Compound	Symmetry	Functional	Result	observed
Na₂MnZr₂Te₆	C2/m	r2SCAN+rVV10 shifted to the HSE06 gap	long-wavelength refractive index 3.40; optical dielectric constant 11.5; n at 589 nm 3.49; long-wavelength birefringence 0.812; optical birefringence at 589 nm 0.769; photon energy at which the direct absorption coefficient reaches 1 μm⁻¹ 1.09 eV	-
K₃AlAs₂	P1̄	r2SCAN+rVV10 shifted to the HSE06 gap	long-wavelength refractive index 2.44; optical dielectric constant 5.96; n at 589 nm 2.79; long-wavelength birefringence 0.216; optical birefringence at 589 nm 0.409; photon energy at which the direct absorption coefficient reaches 1 μm⁻¹ 1.44 eV	-
Ca10InNb5O24	P1	r2SCAN shifted to the HSE06 gap	long-wavelength refractive index 2.03; optical dielectric constant 4.12; n at 589 nm 2.08; long-wavelength birefringence 0.026; optical birefringence at 589 nm 0.028; Abbe number 30	-
SnGeSe₂	R3m	r2SCAN+rVV10 shifted to the HSE06 gap	long-wavelength refractive index 3.81; optical dielectric constant 14.5; n at 589 nm 4.25; long-wavelength birefringence 0.122; optical birefringence at 589 nm 0.699; photon energy at which the direct absorption coefficient reaches 1 μm⁻¹ 1.40 eV	-
InRhCl₆	C2	r2SCAN+rVV10 shifted to the HSE06 gap	long-wavelength refractive index 2.00; optical dielectric constant 4.00; n at 589 nm 2.07; long-wavelength birefringence 0.066; optical birefringence at 589 nm 0.078; Abbe number 21	-
C₂₁H₁₅NO₈	P1	r2SCAN+rVV10 shifted to the HSE06 gap	long-wavelength refractive index 1.83; optical dielectric constant 3.33; n at 589 nm 1.90; long-wavelength birefringence 0.530; optical birefringence at 589 nm 0.634; Abbe number 14	-
C₂H₁₀N₂O₁₂S₄Zn₃	C2/c	r2SCAN+rVV10 shifted to the HSE06 gap	long-wavelength refractive index 1.68; optical dielectric constant 2.82; n at 589 nm 1.70; long-wavelength birefringence 0.038; optical birefringence at 589 nm 0.039; Abbe number 52	-
BaSrBiNbO₆	P222	r2SCAN shifted to the HSE06 gap with spin–orbit coupling	long-wavelength refractive index 2.26; optical dielectric constant 5.10; n at 589 nm 2.37; long-wavelength birefringence 0.035; optical birefringence at 589 nm 0.047; Abbe number 13	-
K2Cu2ThS4	C2/m	r2SCAN shifted to the HSE06 gap	long-wavelength refractive index 2.32; optical dielectric constant 5.40; n at 589 nm 2.49; long-wavelength birefringence 0.227; optical birefringence at 589 nm 0.314; photon energy at which the direct absorption coefficient reaches 1 μm⁻¹ 2.43 eV	-
C₃₀H₁₈F₄	P1̄	r2SCAN+rVV10 shifted to the HSE06 gap	long-wavelength refractive index 2.05; optical dielectric constant 4.21; n at 589 nm 2.68; long-wavelength birefringence 0.753; optical birefringence at 589 nm 1.946; photon energy at which the direct absorption coefficient reaches 1 μm⁻¹ 2.22 eV	-
CuAu-ordered InGaP₂	P4̄m2	r2SCAN shifted to the HSE06 gap	long-wavelength refractive index 3.01; optical dielectric constant 9.07; n at 589 nm 3.42; long-wavelength birefringence 0.016; optical birefringence at 589 nm 0.054; photon energy at which the direct absorption coefficient reaches 1 μm⁻¹ 1.85 eV	-
RbSrNbS4	P21/m	r2SCAN+rVV10 shifted to the HSE06 gap	long-wavelength refractive index 2.19; optical dielectric constant 4.81; n at 589 nm 2.33; long-wavelength birefringence 0.074; optical birefringence at 589 nm 0.092; Abbe number 11	-
Ca₂MgCrN₄	Pmn2₁	r2SCAN shifted to the HSE06 gap	long-wavelength refractive index 2.41; optical dielectric constant 5.81; n at 589 nm 2.62; long-wavelength birefringence 0.072; optical birefringence at 589 nm 0.136; photon energy at which the direct absorption coefficient reaches 1 μm⁻¹ 2.81 eV	-
Ca₃Al₂P₄	C2/c	r2SCAN shifted to the HSE06 gap	long-wavelength refractive index 2.76; optical dielectric constant 7.64; n at 589 nm 3.07; long-wavelength birefringence 0.130; optical birefringence at 589 nm 0.184; photon energy at which the direct absorption coefficient reaches 1 μm⁻¹ 2.64 eV	-
CrHfNbO₆	P4₂nm	r2SCAN+U shifted to the HSE06 gap	long-wavelength refractive index 2.20; optical dielectric constant 4.86; n at 589 nm 2.27; long-wavelength birefringence 0.123; optical birefringence at 589 nm 0.131; Abbe number 25	-
K₂TiOS₂	C2/c	r2SCAN shifted to the HSE06 gap	long-wavelength refractive index 2.10; optical dielectric constant 4.41; n at 589 nm 2.27; long-wavelength birefringence 0.319; optical birefringence at 589 nm 0.571; photon energy at which the direct absorption coefficient reaches 1 μm⁻¹ 2.60 eV	-
Y₂Zr₈O₁₉	P4̄m2	r2SCAN shifted to the HSE06 gap	long-wavelength refractive index 2.15; optical dielectric constant 4.61; n at 589 nm 2.19; long-wavelength birefringence 0.047; optical birefringence at 589 nm 0.052; Abbe number 36	Zr0.8Y0.2O1.9 (alloy, Fm-3m): refractive index 1.93 (film, visible range, approximate, packing density about 0.90, transmittance and reflectance fit)
VSe₂	Cmce	r2SCAN+rVV10 shifted to the HSE06 gap	long-wavelength refractive index 3.87; optical dielectric constant 15.0; n at 589 nm 4.03; long-wavelength birefringence 0.764; optical birefringence at 589 nm 0.681; photon energy at which the direct absorption coefficient reaches 1 μm⁻¹ 0.91 eV	-
Cu₂HgI₂Cl₂	P2	r2SCAN+rVV10 shifted to the HSE06 gap	long-wavelength refractive index 2.36; optical dielectric constant 5.59; n at 589 nm 2.66; long-wavelength birefringence 0.509; optical birefringence at 589 nm 0.929; photon energy at which the direct absorption coefficient reaches 1 μm⁻¹ 1.54 eV	-
Mg₄MnN₄	P1̄	r2SCAN shifted to the HSE06 gap	long-wavelength refractive index 2.62; optical dielectric constant 6.86; n at 589 nm 2.56; long-wavelength birefringence 0.433; optical birefringence at 589 nm 0.614; photon energy at which the direct absorption coefficient reaches 1 μm⁻¹ 1.52 eV	-
Ba₂PN₃	Cmce	r2SCAN shifted to the HSE06 gap	long-wavelength refractive index 2.28; optical dielectric constant 5.21; n at 589 nm 2.40; long-wavelength birefringence 0.049; optical birefringence at 589 nm 0.083; photon energy at which the direct absorption coefficient reaches 1 μm⁻¹ 2.58 eV	-
KRuH₂Br₈	C2/m	r2SCAN+rVV10 shifted to the HSE06 gap	long-wavelength refractive index 2.60; optical dielectric constant 6.78; n at 589 nm 1.61; long-wavelength birefringence 0.438; optical birefringence at 589 nm 1.363; photon energy at which the direct absorption coefficient reaches 1 μm⁻¹ 0.87 eV	-
CuScSnSe₃	Cmcm	r2SCAN shifted to the HSE06 gap	long-wavelength refractive index 3.43; optical dielectric constant 11.8; n at 589 nm 4.28; long-wavelength birefringence 0.136; optical birefringence at 589 nm 0.196; photon energy at which the direct absorption coefficient reaches 1 μm⁻¹ 1.92 eV	-
Hf3Pt3As4	I-43d	r2SCAN shifted to the HSE06 gap	long-wavelength refractive index 4.45; optical dielectric constant 19.8; n at 589 nm 6.57; photon energy at which the direct absorption coefficient reaches 1 μm⁻¹ 1.86 eV; theoretical absorption onset relative to the band gap 0.21 eV; photon energy at which the direct absorption coefficient reaches 10 μm⁻¹ 1.89 eV	-